{"formula": "HfTiSi2O8", "sg": "I-4m2", "xc": "r2SCAN", "polycrystalline shear wave velocity [km/s]": 4.578, "Debye temperature derived from elastic moduli [K]": 700.5}
{"formula": "NiGa2S4", "sg": "C2/m", "xc": "rVV10", "volume [A^3/atom]": 20.1}
{"formula": "lithium orthotantalate (Li₃TaO₄)", "sg": "C2/m", "case": "-1% biaxial strain in the (001) plane", "xc": "PBEsol", "wavenumber of the lowest-lying optical phonon at the Brillouin zone centre (negative if imaginary) [cm^-1]": 117.5, "average lattice thermal conductivity at 300 K [W m⁻¹ K⁻¹]": 8.740, "average κ_L at 300 K (isotopically pure) [W m⁻¹ K⁻¹]": 8.770}
{"formula": "Cd₆Se₅Te", "sg": "P3m1", "xc": "r²SCAN+rVV10", "volume [A^3/atom]": 29.4}